With r²SCAN+rVV10, we obtain for a free-standing (100) film of 8 cation layers cut from tetragonal (P42/nmc) HfO2 (indexed on a 3.6 × 3.6 × 5.2 Å cell, with 3 HF taken up on each face per 37 Å² cell) (remark: not checked against measurements; it may have no barrier to the lower form; only metastable) an E_surf (mean of both faces, relative to the crystal and free HF at 0 K) of -0.73 J/m2, a relative energy (references: bulk monoclinic P21/c and free HF, 0 K) of -83.1 meV per cation and an energy relative to the most stable structure found for this film of 77 meV per cation.

Calculations on a free-standing (100) slab of antipolar orthorhombic (Pbca) Hf0.5Zr0.5O2 with 6 cation layers (indexed using lattice parameters 10.0, 5.2 and 5.1 Å, alternating planes of hafnium and zirconium, uptake of 2 H2O per 27 Å² cell on each face) with r²SCAN on r²SCAN+rVV10 geometries (remark: the same calculation in r2SCAN+rVV10 missed its lab check) yield an E_surf (mean of both faces, relative to the crystal and free H2O at 0 K) of -0.14 J/m2 and a ΔE per adsorbed H2O with respect to the clean film (negative when adsorption is favored) of -1.758 eV.

Calculations on a slab model of the orthorhombic Pca21 ZrO2 (110) surface (free-standing, 10 cation layers) (uncapped clean surfaces, c-axis polar) with r²SCAN+rVV10 (remark: not checked against measurements) yield an E_surf (mean of both faces) of 1.89 J/m2, an energy measured from that of the bulk P21/c monoclinic structure of 472.8 meV per cation, an E(parent bulk) − E(monoclinic P21/c bulk) of 34.8 meV per cation and an abs(E_vac(top face) − E_vac(bottom face)) of 0.00 eV.